SnGe2STe2 (Cm); r2SCAN; volume: 27.6 Å³/atom
CuC2N2S2, point defect Li_{Cu} in a sheet, sublattice concentration 1/5; RPBE; work function: 5.69 eV
CuPt-ordered InAlP2 (R3m), (11-20) surface, 6.1 Å film; PBE; ionization potential: 5.45 eV
TiMoN2 (P-3m1), (10-10) facet, t_film = 9.7 Å; rVV10; density of states within about 0.2 eV of the Fermi level: 0.437 states/eV per atom
CaPd2P2 (I4/mmm); PBEsol; formation energy: -0.92 eV/atom
PdAg2 (Immm), (001) facet, t_film = 8.6 Å; PBE; surface energy: 0.97 J/m2
W2MoReS8 (Pmm2), point defect Nb_{W} (site 1 of 2), sublattice concentration 1/4; PBE+D3(BJ); lattice constant a: 3.160 Å; lattice constant b: 12.09 Å; lattice constant c: 5.443 Å; mean distance from the doped site to its 6 nearest neighbours: 2.437 Å; change in volume per atom: 0.759 %
Bi3SbS2Te4 (Cm); rev-vdW-DF2; formation energy: -0.27 eV/atom
Y4P2S3 (P-6m2); LDA; lattice constant a: 8.061 Å; lattice constant c: 3.729 Å; density: 4.066 g/cm³; mean distance to the nearest neighbour: 2.673 Å; mean distance from P to its 6 nearest neighbours: 2.982 Å
Sr2LaTaAs4 (C2/m), (100) surface, 21.4 Å film; PBE; work function: 1.79 eV
HgCdSTe (P3m1), (11-20) surface, 8.7 Å film; WC; electron affinity: 3.86 eV
SnSi5 (Imm2), (010) surface, 17.8 Å film, hydrogen-capped; HSE06@PBE; ionization potential: 4.60 eV